| Crystal | Space group | System | Theory | Volume [Å³/atom] |
|---|---|---|---|---|
| LuAl2Te2S2 | R-3m | - | HSE06+D3 | 26.7 |
| Al7O9 | P2_1/m | - | r2SCAN | 10.5 |
| Ti16N19 | Pmm2 | NM calculation | r2SCAN | 11.2 |
| Ba3O2(O2) | Cmcm | - | r2SCAN | 19.4 |